First-principles data

- Bi₃O₃S (No. 148): r2SCAN meta-GGA magnetization M 0.00 Bohr magnetons per atom
- Hf₂SiAs₃ (No. 115): r2SCAN+rVV10 magnetization M 0.00 Bohr magnetons per atom
- ThIr2Si2 (P4/nmm): r2SCAN meta-GGA magnetization M 0.00 Bohr magnetons per atom
- gamma-Co₂SiO₄: HSE06 hybrid DFT (remark: the magnetic order is undecided) magnetization M 0.86 Bohr magnetons per atom
- AuSiP (No. 160): r2SCAN+rVV10 magnetization M 0.00 Bohr magnetons per atom
- MgCd4O5 (I4/m): r2SCAN meta-GGA magnetization M 0.00 Bohr magnetons per atom
- LiNiO₂ (No. 12): r2SCAN+U+rVV10 magnetization M 0.00 Bohr magnetons per atom
- SrAl₂Sb₂O₇ (No. 148): r2SCAN meta-GGA magnetization M 0.00 Bohr magnetons per atom